* gas-phase dissociative electron attachment e⁻ + In(iPr)2 → In(iPr)⁻ + iPr: CCSD(T)//ωB97X-D3(BJ) (remark: not checked against measurements) thermochemical threshold energy at 0 K 0.51 eV
* the gas-phase dissociative electron attachment e⁻ + LaCl2(OtBu) → LaCl2⁻ + OtBu: B2GP-PLYP-D3(BJ)//ωB97X-D3(BJ) (remark: not checked against measurements) thermochemical threshold energy at 0 K 3.85 eV
* dissociative ionization of gas-phase NbF$_5$(PH$_3$) by electron impact to give NbF$_4$(PH$_3$)⁺ + F + 2e⁻: CCSD(T)//ωB97X-D3(BJ) (remark: not checked against measurements) thermochemical threshold energy at 0 K 12.67 eV
* gas-phase dissociative electron attachment e⁻ + HfCl3(hmds) → HfCl2(hmds)⁻ + Cl, hmds: bis(trimethylsilyl)amido: PBE0-D3(BJ)//ωB97X-D3(BJ) (remark: not checked against measurements) thermochemical threshold energy at 0 K 4.30 eV
* the gas-phase dissociative electron attachment e⁻ + Y(NH2)(OEt)2 → Y(OEt)2 + NH2⁻: r2SCAN-D4//ωB97X-D3(BJ) (remark: not checked against measurements) thermochemical threshold energy at 0 K 3.28 eV
* the gas-phase dissociative electron attachment e⁻ + Nb(SiH3)F4 → Nb(SiH3)F3 + F⁻: CCSD(T)//ωB97X-D3(BJ) (remark: not checked against measurements) thermochemical threshold energy at 0 K 1.93 eV
* gas-phase ion-pair formation e⁻ + Ga(OH)(Me-amd)2 → Ga(OH)(Me-amd)⁺ + Me-amd⁻ + e⁻, Me-amd: N,N'-dimethylacetamidinato: r2SCAN-D4//ωB97X-D3(BJ) (remark: not checked against measurements) thermochemical threshold energy at 0 K 7.76 eV
* gas-phase dissociative electron attachment e⁻ + SbH2(OSiMe3) → SbH(OSiMe3) + H⁻: CCSD(T)//ωB97X-D3(BJ) (remark: not checked against measurements) thermochemical threshold energy at 0 K 1.99 eV